RhCoAl2 (space group Fm-3m, No. 225); MS-B86bl; near-Fermi-level density of states (DOS, window half-width ≈ 0.4 eV) 0.382 states/eV per atom
HfNbMnCo(110) surface (space group F-43m, No. 216), t_film = 4.3 Å; optB88-vdW; near-Fermi-level density of states (DOS, window half-width ≈ 0.2 eV) 1.157 states/eV per atom; spin polarisation of the electronic states near the Fermi level -25.74 %; maximum local spin moment 1.991 μB
BaIrSbO6(11-20) surface (space group P312, No. 149), t_film = 5.3 Å; HSE06; calculated minimum vertical band gap 2.416 eV; maximum local spin moment 0.000 μB
Cu2SnS3(100) surface (space group Cmc2_1, No. 36), t_film = 11.4 Å; MACE-MPA-0+D3(BJ) (machine-learned potential); surface energy 0.59 J m⁻²